Calculated properties

Q: What does r2SCAN+U give for Fe4 Hf3 Lu1 O12 (Pc, no. 7)?
A: The formation energy from the elements is -2.86 eV/atom.

Q: What does HSE give for Au3 Rb3 Sb2 (R-3m, no. 166)?
A: The computed minimum direct band gap is 1.69 eV.

Task: estimate the GGA-PBE result for Cl4 Lu1 Na1 (P2/c, no. 13).
Answer: formation energy from the elements -2.14 eV/atom

Q: What does r2SCAN+rVV10 give for Cs1 F6 K1 Mg2 (Fm-3m, no. 225)?
A: The atomic volume is 13.5 Å^3/atom.

Task: estimate the HSE result for F6 Hg1 Mg2 (P-31m, no. 162).
Answer: computed bandgap 5.01 eV

Task: estimate the r²SCAN result for B1 Fe4 Lu1 (P6/mmm, no. 191).
Answer: B0 162 GPa

Task: estimate the r2SCAN+U result for Fe1 O3 Pb1 (P4mm, no. 99).
Answer: formation energy from the elements -1.28 eV/atom

Task: estimate the r2SCAN+rVV10 result for Ba1 H2 O2 (Cm, no. 8).
Answer: formation energy from the elements -1.91 eV/atom
In experiments on Ba1 H2 O2 (phase not stated), the formation enthalpy is -945 kJ/mol, or -1.96 eV/atom (298 K).

Q: What does r2SCAN+rVV10 give for Cs2 I6 Te1 (Fm-3m, no. 225)?
A: The computed minimum direct band gap is 1.80 eV.

Task: estimate the r²SCAN result for Ce1 Ga8 K1 (P4/mmm, no. 123).
Answer: site magnetic moment (max.) 1.05 μB, saturation magnetic polarisation Js 0.06 T, magnitude of the spin polarisation P at the Fermi energy 1 % and energetic preference for ferromagnetism over the lowest-lying alternative ordering 72 meV per magnetic atom

Task: estimate the r²SCAN result for Dion–Jacobson CsBa2Ta3O10.
Answer: formation energy from the elements -3.17 eV/atom

Task: estimate the r²SCAN result for Be1 Pd3 Si2 Ti3 (P-62m, no. 189).
Answer: formation energy from the elements -0.75 eV/atom